transition-state theory on rev-vdW-DF2//r2SCAN+rVV10 gives (ethylcyclopentadienyl)(pyrrolyl)ruthenium adsorbed on amorphous SiO₂ surface with an OH density of 4.1 nm⁻² (1.45 nm² cell, gas at 10 Pa) (remark: not checked against measurements; one patch of a glass that a learned potential made; the slab has a lower form) a log10 of the fractional coverage of physisorbed or chemisorbed intact molecules in equilibrium with the gas at 250 °C, not counting reactions of -1.6.

r2SCAN meta-GGA gives Ag on Ga's site in InGaZnO4 [P2/m] (with its cations ordered, net spin 1 μB at charge +1 and 0 μB at charge 0) (remark: one charge would lose its carrier to a band; depends on the cell's size; such values missed their lab check) an accepting-mode phonon energy ħΩ for charge state +1, along the +1/0 configuration coordinate of 24 meV, a reorganization energy in charge state 0, from the optimized geometry of charge state +1 of 0.29 eV, a SHR in charge state 0, from the geometry of charge state +1 of 4.8, an accepting-mode phonon energy ħΩ for charge state 0, along the +1/0 configuration coordinate of 30 meV and a spectral width of the emission at T = 0 K (e⁻ capture, initial q = +1) of 0.33 eV.

r2SCAN meta-GGA predicts that a Zn atom (bonded to 4 O; 3.72 Å from the defect) at an O vacancy (charge 0; the missing O was bonded to 1 In, 1 Ga and 2 Zn; nearest metals Ga at 1.8 Å, Zn at 1.9 Å, Zn at 2.4 Å, In at 2.5 Å and In at 3.4 Å) in amorphous In-Ga-Zn oxide (In:Ga:Zn = 3:1:2) (remark: not checked against measurements; a learned potential made the glass; with the core hole its sign may differ) has an initial-state contribution to the Zn 1s binding energy shift from the average over Zn atoms in the defect-free film of 0.12 eV and an initial-state Zn 1s core-level binding energy shift relative to the same atom in the defect-free structure of 0.10 eV.

CCSD(T)//ωB97X-D3(BJ) predicts that the gas-phase dissociative electron attachment e⁻ + CrMe2 → CrMe + CH3⁻ (remark: not checked against measurements) has a thermochemical reaction threshold ΔE(0 K) of 2.04 eV.

B3LYP-D4/C-PCM gives the third transition state in the aqueous cleavage of the Si-O bond of SiF3-OPO(OH)2 (a cluster model of phosphosilicate glass) by acid hydrolysis with H3O⁺ (3 further explicit waters, etchant at 1 mol/L, associative path; at this point: Si-O breaks and H transfer) a r(Si–O_leaving) of 2.243 Å and a magnitude of the imaginary frequency ν‡ of 125 cm⁻¹.

DFT (PBEsol) gives randomly placed H atoms on N sites in HfN [No. 225] (12.0 per 100 lattice sites, or 24% of the N sites) a typical nearest-neighbor distance d(H–H) of 3.18 Å, a typical nearest-neighbor distance from H to N of 3.13 Å, a typical nearest-neighbor distance from H to Hf of 2.21 Å, a typical nearest-neighbor distance d(N–N) of 3.13 Å, a typical nearest-neighbor distance from N to Hf of 2.21 Å and a typical nearest-neighbor distance d(Hf–Hf) of 3.12 Å.

optB88-vdW//r2SCAN+rVV10 gives the reaction Ti(NMe2)4 → C8H23N4Ti* + H* (by C-H scission; Ti(NMe2)4 = tetrakis(dimethylamido)titanium) at a full inhibitor layer of aniline (bound by aniline → C6H6N* + ½ H2; 1.9 per nm²) on bare Ru(0001) (1.57 nm² cell) (remark: not checked against measurements) a transition-state energy relative to the separated reactants of -0.27 eV, a transition-state energy relative to the adsorbed state of 0.83 eV, an increase in TS energy caused by the inhibitor, relative to the uninhibited surface, each at its best site of 2.26 eV and a reaction energy from the separated reactants to the adsorbed products of -0.96 eV.

DD-RSH-CAM gives a substitutional Te atom (Te_Si) in diamond cubic Si [No. 227] (remark: a less sure level) a no-phonon line energy for hole trapping by the defect in charge state +1 of 0.62 eV, a relaxation energy for hole capture in charge state +1 of 0.08 eV, an Eem (radiative h⁺ capture, initial charge +1) of 0.54 eV and an emission linewidth at 300 K for hole capture by the +1 charge state of 0.15 eV.

r2SCAN-D4/SMD//B3LYP-D4 gives Si–O bond cleavage by aqueous HF₂⁻ in the low-k organosilicate cluster model Si(CH₃)₂(OH)-OSiH₃ (3 further explicit waters, etchant at 1 mol/L, associative path) (remark: this method missed its lab check; the change with temperature is unreliable) a per-bond log10 TST rate (rate in s⁻¹) for 1 M etchant at T = 80 °C of 1.4.

RPBE + dilute-defect thermodynamics gives an Al-site vacancy (V_Al) in Ni₂Al₃ [No. 164] (site of multiplicity 2 and symmetry 3m.) (remark: the same calculation in r2SCAN missed its lab check on diffusion in compounds) an apparent activation energy of defect formation at 300 °C in the perfectly stoichiometric compound of 2.68 eV, an E_f^eff (300 °C, 0.2 at.% excess Al) of 2.88 eV and an E_f^eff (300 °C, 0.2 at.% excess Ni) of 2.33 eV.

LAK on r2SCAN geometries predicts that an In atom (bonded to 5 O at 2.05 to 2.47 Å) in amorphous In-Ga-Zn-O (In:Ga:Zn = 3:1:1) (defect-free, quenched sample 1) (remark: such values missed their lab check, which had only other elements; a learned potential made the glass; the sign means little, as η is near 1) has a C_Q(¹¹⁵In) of 196 MHz.

r2SCAN meta-GGA predicts that an In atom (bonded to 5 O; 2.74 Å from the defect) at an O vacancy holding one H (charge +1; as H on metal; the missing O was bonded to 3 In and 1 Zn; nearest metals Zn at 2.0 Å, In at 2.2 Å, In at 2.2 Å, In at 2.7 Å and Zn at 3.3 Å) in amorphous indium zinc oxide with an atomic In:Zn ratio of 1:1 (remark: not checked against measurements; a learned potential made the glass; without the cell's charged background, about 0.2 eV higher per unit of positive charge; with the core hole its sign may differ) has an initial-state contribution to the In 1s binding energy shift from the average over In atoms in the defect-free film of 0.68 eV and an initial-state In 1s core-level binding energy shift relative to the same atom in the defect-free structure of 0.31 eV.

CCSD(T)//ωB97X-D3(BJ) (ωB97X-V for some structures) gives vapor-phase NH₃ addition to WOF₄ producing W(NH₂)(OH)F₄ (remark: not checked against measurements; its basis overbinds saddles with such heavy atoms, so the barrier is probably too low) an enthalpic barrier at 298 K from infinitely separated reactants along the singlet reaction path of 116.8 kJ mol⁻¹.

one-shot HSE06 on r2SCAN+rVV10 orbitals and geometries predicts that a free-standing (-101) film of 8 cation layers cut from monoclinic (P21/c) HfO2 (with 3 H2O taken up on each face per 35 Å² cell) (remark: not checked against measurements; sensitive to the arrangement of H) has a change in ionization potential relative to the bare film (from the bulk VBM, averaged over both surfaces) of -0.69 eV.

ωB97M-V//ωB97X-D3(BJ) predicts that the gas-phase dissociation GeH3(vinyl) → GeH3 + C2H3 (remark: not checked against measurements) has a bond cleavage energy at 0 K of 3.62 eV.

PBE0-D3(BJ)/SMD//B3LYP-D4 with no outer waters gives the aqueous conversion of [Co(C4H4O4)(H2O)5] (octahedral, quartet, ligand bound by 1 carboxyl O) to [Co(C4H4O4)(H2O)4] (octahedral, quartet, ligand bound by 2 carboxyl O) (balanced by liquid water; ligand, in any protonation state: succinate) (remark: not checked against measurements) a ΔG° at 25 °C of 10.8 kJ mol⁻¹.

r2SCAN meta-GGA gives an extra Sn atom in amorphous SiO2 (charge +1, mean over cells) (remark: a learned potential made the glass) a Bader net charge qB of Sn at the top of the migration barrier of 0.86 e, a saddle-point net spin moment for migration of 1 μ_B, a distance between Sn and the closest neighboring atom in the activated state of migration of 2.37 Å and a strain energy of the amorphous host at the migration saddle point of 0.70 eV.

a collision-limit estimate on ωB97M-V//PBE0-D3(BJ) predicts that the gas-phase reaction InMe2(SMe) → InMe2 + SMe (remark: not checked against measurements) has a log10 of an upper bound on the high-pressure rate constant in s⁻¹ at 200 °C of -15.4, a log10 of an upper bound on the high-pressure rate constant in s⁻¹ at 300 °C of -9.5 and a log10 of an upper bound on the high-pressure rate constant in s⁻¹ at 400 °C of -5.4.

ωB97M-V//r2SCAN+rVV10 gives the reaction C3H8(g) → CH(CH3)2* + H* (dissociative adsorption; CH(CH3)2 goes to the Al rest atom and H to the Al adatom) at an adatom and the nearest rest atom (bare Al and bare Al) on clean AlN(0001)-(2×2) with Al adatoms (1.00 nm² cell) (remark: not checked against measurements) a pre-reaction adsorption energy, negative when bound of -0.33 eV and a reaction energy relative to the separated reactants of -0.81 eV.

rev-vdW-DF2 gives the reaction Mo(C6H6)2* → Mo(C6H6)* + C6H6* on Mo(110) precovered with 4.6 NH per nm² (1.75 nm² cell) (remark: the saddle is mainly another motion than the bond's breaking) a transition-state Mo–C bond length for the bond being broken of 2.19 Å, an abs(ν_imag) at the TS, rigid slab of 55 cm⁻¹, a net Bader charge of the adsorbate at the transition state of -0.94 e and a zero-point energy contribution to the forward activation barrier of -0.05 eV.

r2SCAN meta-GGA predicts that the wurtzite polymorph of Zn₀.₆₇Mg₀.₃₃O missing 6.25% of its lattice oxygen with the resulting vacancies uncompensated (stress-free, one quasi-random Zn32Mg16O45 cell, single domain) (remark: not checked against measurements) has an elastic constant C11 of 194 GPa, an elastic constant C12 of 104 GPa, an elastic constant C13 of 91 GPa, an elastic constant C33 of 177 GPa and an elastic constant C44 of 46 GPa.

r2SCAN+rVV10 on r2SCAN geometries predicts that cleavage on the (311) plane of Al [No. 225] (cut between atomic planes 1.20 Å apart) (remark: not checked against measurements) has a relaxed W_sep (1×1 cell, total for the two surfaces) of 2.58 J m-2, a rigid decohesion energy (sum over both surfaces, no relaxation) of 2.62 J m-2 and a critical stress σc for rigid cleavage, estimated at the r²SCAN peak-stress opening of 15.2 GPa.

rev-vdW-DF2//r2SCAN+rVV10 predicts that the reaction Al* + F* + HCOOH(g) → Al(HCOO)* + HF(g) at a top Al atom (originally bonded to 5 F) on 5-coordinate surface site on α-AlF₃(011̄2) (1.92 nm² cell) (remark: not checked against measurements) has an energy change on ligand uptake of -0.97 eV.

DFT (PBEsol) gives perovskite BaZrO3 (stress-free, space group I4/mcm) (remark: not checked against measurements; its symmetry isn't settled) a minimum Γ-point optical phonon wavenumber (20-atom cell, without LO/TO splitting) of 18 cm⁻¹ and a highest optical phonon frequency at q = 0 (20-atom cell, no non-analytical correction) of 788 cm⁻¹.